Simulation summary

Formula	Case	Method	Result
gas-phase transition state leading from WF6 + Si(NH2)(OSiH3)3 to W(NH2)F5 + SiF(OSiH3)3	singlet path, step 1 of 2; second reactant: a molecular model of an amino group on oxide; surface modeled: silicon oxynitride	ωB97X-D3(BJ)	d(W–F) for the bond broken by the reaction 2.09 Å; MBO of the W–F bond that breaks in the reaction 0.48; d(Si–N) for the bond broken by the reaction 1.89 Å; MBO of the Si–N bond that breaks in the reaction 0.86; d(W–N) for the bond formed by the reaction 2.14 Å; tungsten-nitrogen bond order from Mayer analysis for the bond that the reaction forms 0.74
the gas-phase protolysis WO(OH)F3 + H2O → WO(OH)2F2 + HF	-	ωB97X-D3(BJ)	bond length r(W–F) (reactant 1, reacting bond) 1.87 Å; MBO of the reacting W–F bond in reactant 1 0.97; net charge on the W atom in reactant 1 by Hirshfeld partitioning 0.98 e; r(H-O) for the reacting bond of reactant 2 0.96 Å; MBO of the reacting H–O bond in reactant 2 1.00
product complex for the gas-phase ligand-exchange reaction WO(CH3)F3 + Al(CH3)3 → WO(CH3)2F2 + Al(CH3)2F	singlet spin state	ωB97X-V	d(W–F) for the bond broken by the reaction 2.20 Å; MBO of the W–F bond that breaks in the reaction 0.33; d(Al–C) for the bond broken by the reaction 3.37 Å; MBO of the Al–C bond that breaks in the reaction 0.00; d(W–C) for the bond formed by the reaction 2.12 Å; tungsten-carbon bond order from Mayer analysis for the bond that the reaction forms 1.10
reaction intermediate of WOF4 + AlI3 → WOF3I + AlFI2 (ligand exchange, gas phase)	singlet state, off-pathway, with both old and new bonds present	ωB97X-D3(BJ)	d(W–F) for the bond broken by the reaction 2.04 Å; MBO of the W–F bond that breaks in the reaction 0.48; d(Al–I) for the bond broken by the reaction 2.56 Å; MBO of the Al–I bond that breaks in the reaction 0.81; d(W–I) for the bond formed by the reaction 2.98 Å; tungsten-iodine bond order from Mayer analysis for the bond that the reaction forms 0.47
the transition state of the gas-phase protolysis WOF4 + H2O2 → WO(OOH)F3 + HF	singlet path	ωB97X-D3(BJ)	bond-breaking W···F distance 2.20 Å; breaking-bond W-F MBO 0.40; bond-breaking H···O distance 1.21 Å; breaking-bond H-O MBO 0.48; W···O separation in the nascent bond 2.10 Å; MBO(W···O) for the bond being formed 0.65
precursor complex for the gas-phase WOF4 + SiHCl → WO(SiHClF)F3 insertion	singlet spin state	ωB97X-D3(BJ)	d(W–F) for the bond broken by the reaction 2.24 Å; MBO of the W–F bond that breaks in the reaction 0.26; d(W–Si) for the bond formed by the reaction 3.35 Å; tungsten-silicon bond order from Mayer analysis for the bond that the reaction forms 0.00; d(Si–F) for the bond formed by the reaction 1.75 Å; silicon-fluorine bond order from Mayer analysis for the bond that the reaction forms 0.71